HISS+SOC gives AuCu4In3 (Pmm2) a calculated E$_{gap}$ of 0.00 eV.
MS2 predicts that ordered Cd$_{0.75}$Zn$_{0.25}$S (P-43m, No. 215) (at a pressure of 3 GPa) has a calculated E$_{gap}$ of 1.68 eV.